formula & space group & case & functional & remark & result \\
\hline
Ca3SiO & Imma & Cl on O's site & HSE06 & - & (+/0) donor level above the valence band 0.59 eV; (+/0) donor level below the conduction band 0.00 eV \\
Sr2MgTeO6 & C2/m & O vacancy, site 8j at 0.02 0.26 0.28 & DD-RSH-CAM & further charges may be stable & (2+/+) double donor level above the valence band 3.30 eV; (2+/+) double donor level below the conduction band 3.08 eV; (+/0) donor level above the valence band 3.42 eV; (+/0) donor level below the conduction band 2.97 eV \\